Simulation summary

rhombohedral NbO6Ti3 (space group R3) by DFT (r2SCAN) -> total magnetic moment per atom 0.1 μ_B/atom
triclinic In4Li4Mg3S20Zn9 (space group P1) by r2SCAN+rVV10 -> total magnetic moment per atom 0.0 μ_B/atom
orthorhombic MgSiSm (space group Pnma) by DFT (r2SCAN) (remark: 4f moments left out; the magnetic order is undecided) -> total magnetic moment per atom 0.2 μ_B/atom
tetragonal AsGaHf2SSe (space group P-4m2) by DFT (r2SCAN) -> total magnetic moment per atom 0.0 μ_B/atom
orthorhombic AgCs2NbS4 (space group Fddd) by r2SCAN+rVV10 -> total magnetic moment per atom 0.0 μ_B/atom
orthorhombic AuB8Fe7Ni (space group Pmmn) by DFT (r2SCAN) (remark: the magnetic order is undecided) -> total magnetic moment per atom 0.5 μ_B/atom
trigonal O2Zr3 (space group P-3m1) by DFT (r2SCAN) -> total magnetic moment per atom 0.0 μ_B/atom
cubic GaO8Pd6 (space group Fm-3m) by DFT (r2SCAN) -> total magnetic moment per atom 0.0 μ_B/atom
monoclinic InN4NbZn2 (space group Pm) by r2SCAN+rVV10 -> total magnetic moment per atom 0.0 μ_B/atom
hexagonal C8Ge2W2Zr7 (space group P63/mmc) by DFT (r2SCAN) -> total magnetic moment per atom 0.0 μ_B/atom
tetragonal Pt6SnU (space group P4/mmm) by DFT (r2SCAN) -> total magnetic moment per atom 0.2 μ_B/atom
orthorhombic Ba6O18Te2Ti3 (space group Imm2) by DFT (r2SCAN) -> total magnetic moment per atom 0.0 μ_B/atom
orthorhombic Ca2O8TeW (space group Pnc2) by DFT (r2SCAN) -> total magnetic moment per atom 0.0 μ_B/atom
orthorhombic B12Ca2O21Sr (space group Pmn21) by DFT (r2SCAN) -> total magnetic moment per atom 0.0 μ_B/atom
Ge39TcTe8Se32 (space group P1) by DFT (r2SCAN) -> total magnetic moment per atom 0.0 μ_B/atom
LaTi3TaN5 (space group Pmmn) by DFT (r2SCAN) -> total magnetic moment per atom 0.0 μ_B/atom
monoclinic Ba3Nb32O56Zn (space group Pm) by DFT (r2SCAN) -> total magnetic moment per atom 0.0 μ_B/atom
tetragonal CsCu6O8 (space group P42/nmc) by DFT (r2SCAN) -> total magnetic moment per atom 0.0 μ_B/atom
rhombohedral CuNbO3 (space group R3c) by r2SCAN+U -> total magnetic moment per atom 0.0 μ_B/atom
KBa16Ag15Sb15P (space group P-6m2) by HSEsol -> total magnetic moment per atom 0.0 μ_B/atom
hexagonal AsInNi3 (space group P-6m2) by DFT (r2SCAN) (remark: the magnetic order is undecided) -> total magnetic moment per atom 0.0 μ_B/atom
monoclinic AgAuGeRaS4 (space group P21) by DFT (r2SCAN) -> total magnetic moment per atom 0.0 μ_B/atom
RhIrIn6 (space group Cmmm) by DFT (r2SCAN) -> total magnetic moment per atom 0.0 μ_B/atom
trigonal Ni3Pt8Zn (space group P-3m1) by DFT (r2SCAN) -> total magnetic moment per atom 0.0 μ_B/atom